Calculated properties

formula; symmetry; system; functional; remark; Ea = E_f + Em for diffusion by the Y interstitial mechanism at 300 °C, effective value [eV]
YAl2; Fd-3m; 0.2 at.% excess Al; PBEsol + dilute-defect thermodynamics; "the same calculation in r2SCAN missed its lab check on diffusion in compounds; a lower path may exist"; 7.10